First-principles data

tetragonal copper(I) sulfide, (001) surface, 7.8 Å thick layer
functional: hybrid DFT (HSE06)
VBM depth below vacuum: 5.39 eV

polar orthorhombic zirconium dioxide, (100) surface, 10.6 Å thick layer
functional: DFT (PBE)
remark: doubtful: the cells may differ in a second way, such as a distortion that only some of them made, so their differences needn't come from the stated change
VBM depth below vacuum: 7.08 eV

HfZrO4 (HZO) (P-42_1m, tetragonal), (001) surface, 6.4 Å thick layer
functional: DFT (PBE)
VBM depth below vacuum: 6.28 eV

R-niobium(V) oxide, (100) surface, 19.3 Å thick layer
functional: DFT (PBEsol)
VBM depth below vacuum: 5.84 eV
experimental value: Nb2O5 (phase not stated): ionisation energy = 7.79 eV

In3NAs2 (Imm2), (100) surface, 4.0 Å film
functional: DFT (PBE)
VBM depth below vacuum: 5.22 eV

titanium palladium silicide TiPdSi (F-43m, cubic), (110) surface, 10.3 Å thick layer
functional: HSE03
remark: doubtful: the step to a band edge, which was taken from another method's bands, may not hold here
VBM depth below vacuum: 4.22 eV

magnesium zinc oxide MgZn2O3 (P3m1, trigonal), (11-20) surface, 8.1 Å thick layer
functional: DFT (PBEsol)
VBM depth below vacuum: 5.68 eV

Ga2Al3PSb4 (R3m, rhombohedral), (11-20) surface, 4.2 Å thick layer
functional: DFT (r2SCAN)
VBM depth below vacuum: 5.36 eV

1T-SnSe2 (P-3m1), sheet, 2 layers
functional: PBEsol+D3
VBM depth below vacuum: 6.05 eV

monoclinic InGaO3, (100) surface, 12.7 Å thick layer
functional: DFT-LDA
VBM depth below vacuum: 7.06 eV

In2PSb (P3m1, trigonal), (11-20) surface, 8.7 Å thick layer
functional: DFT (PBEsol)
VBM depth below vacuum: 4.97 eV

CdTe (cadmium telluride), film, in (110) orientation,, slab thickness of about 12 Å
functional: DFT (PBEsol)
VBM depth below vacuum: 5.30 eV